gaseous SrCp, name: (cyclopentadienyl)strontium by ωB97X-D3(BJ) -> center–ligand internuclear distance R(Sr–C) 2.744 angstrom